Computed values

* K2NaInP2 (Ibam): r2SCAN+rVV10 shifted to the HSE06 gap RI at 589 nm (along a) 2.89, refractive index n along [010] at λ = 589 nm 2.91, real part of the refractive index for E ∥ c at 589 nm 3.12
* Sr2Pt5Si3 (Ibam): r2SCAN N(E_F) 0.36 per eV per atom
* CsNaTcCl6 (P-31c): r2SCAN+rVV10 electric field gradient V_zz at Cl 15.4 ×10²¹ V/m², EFG asymmetry (Cl) 0.10, Cl quadrupolar coupling magnitude 30.5 MHz, Cl NQR frequency ν_NQR (highest line) 15.3 MHz
* K3Ce2PuSe6 (C2/m): r2SCAN+rVV10 shifted to the HSE06 gap static index of refraction (electronic only) 2.08, ε_∞ 4.34, n at 589 nm 2.15, birefringence in the long-wavelength limit 0.137, birefringence at 589 nm 0.168, E_onset (direct absorption, α = 1/μm) 2.83 eV
* NaBa2ReN4 (P21/m): r2SCAN shifted to the HSE06 gap static index of refraction (electronic only) 2.28, ε_∞ 5.19, n at 589 nm 2.39, birefringence in the long-wavelength limit 0.070, birefringence at 589 nm 0.092, constringence 15
* Ba3Rh2In4 (C2/m): r2SCAN hyperbolic bandwidth 0.00 eV, ⟨ε_2^inter⟩ (800–2500 nm) 34
* BaHo2PdO5 (P4/mbm): r2SCAN (remark: 4f levels left out) band gap pressure coefficient 19.9 meV/GPa, calculated volumetric deformation potential of the energy gap -3.02 eV, calculated change in the smallest direct energy gap per unit volumetric strain -3.18 eV, bulk modulus B 152 GPa
* CsEuS2 (P63/mmc): r2SCAN+rVV10 ratio of bulk to shear moduli (K/G) 1.85, speed of sound (longitudinal) 3.77 km/s, transverse wave speed c_T 2.11 km/s, v_m 2.35 km/s, θ_D 225 K, minimum lattice thermal conductivity 0.46 W/(m K)
* ZrTaC (Pmmn): r2SCAN CIE 1976 lightness 77, colour parameter a* 1, b* 6, CIELAB chroma C* 6
* Ti5Ge2As2 (Cmce): r2SCAN volume-normalised absorption cross-section of a small spherical particle in water over 400–700 nm 14 μm²/μm³, volume-normalised absorption cross-section of a small spherical particle in water over 700–1350 nm 6.1 μm²/μm³
* KFeAs (P4/nmm): r2SCAN+rVV10 effective mass of holes in the a–b plane 1.1 m_e, hole effective mass along c 18 m_e
* Ba2NiTeO6 (Fm-3m): HSE06 size of the largest magnetic moment inside any nickel atomic sphere 1.74 Bohr magnetons
* LaPdAuGa2 (P4/nmm): r2SCAN modulus of rigidity (G) 25.2 GPa, tensile modulus 69.9 GPa, Poisson ratio (ν) 0.39, density 9.55 g/cm^3, bulk modulus B 104 GPa, universal anisotropy index A^U 1.4
* MgAg2Au3 (Cmmm): r2SCAN ρλ along the worst axis 11.5 ×10⁻¹⁶ Ω m²
* RbMgVI6 (C2): r2SCAN+U+rVV10 depth of the other spin channel's band edge below the valence band maximum 0.12 eV, spin splitting between the conduction band edges 1.34 eV
* elpasolite Cs2LiLaCl6 (Fm-3m): r2SCAN+rVV10 occupied Cl 3p band centre relative to the VBM -0.96 eV